Calculated properties

We ran r2SCAN+D4 on ordered W0.5Mo0.5S2 (Pmma, no. 51) and found that its magnetic moment is 0.0 μB per atom.

When Si2ON2 (Aea2, no. 41) is calculated with r²SCAN, the magnetic moment is 0.0 μB per atom.

When TlBi3 (Im-3m, no. 229) is calculated with r2SCAN+rVV10, the volume is 33 Å³ per atom.

We ran r²SCAN on ordered Mg0.8Cd0.2S (Cmc21, no. 36) and found that its mass per unit volume is 2.65 g/cc, its energy above the lowest-energy combination of other phases is 19 meV atom⁻¹ and its E_coh is 3.75 eV/atom.

When AuScO2 (R-3m, no. 166) is calculated with r²SCAN, the calculated smallest direct gap is 2.29 eV.

We ran GGA-PBEsol on Sc3GaO (Pm-3m, no. 221) and found that its compression modulus is 114 GPa.

When BeSiP2 (Pna21, no. 33) is calculated with r²SCAN, the mass per unit volume is 2.46 g/cc, the energy above the lowest-energy combination of other phases is 13 meV atom⁻¹ and the E_coh is 4.25 eV/atom.

When Rb2RaCu (P-3m1, no. 164) is calculated with r²SCAN, the volume is 62 Å³ per atom.

When Rb2PbCdBr4Cl2 (P21/c) (wavelength: 266, thickness: 1200, diameter: 40, bias: 3, gap: HSE06, bands: semilocal) is calculated with HSE06, with r2SCAN's spin-orbit correction, the calculated photodiode band gap is 3.09 eV.

We ran Meep, on r2SCAN on NiSc5N4 (P63/mmc, no. 194) and found that its extinction ratio of the wire grid at 193 nm is 30.1 dB and its 193 nm transmittance as a wire-grid polarizer is 27 %.

We ran r²SCAN on BaNi3O6 (C2/m, no. 12) and found that its largest site-resolved magnetic moment is 1.60 Bohr magnetons, its magnetisation μ0M is 0.00 T and its magnetic energy difference ΔE = E_other − EFM (lowest-energy other order) is -7 meV per magnetic atom.

When Hg4As3P5 (P1) is calculated with r2SCAN+rVV10, the shear modulus G is 27 GPa and the Young's modulus is 70 GPa.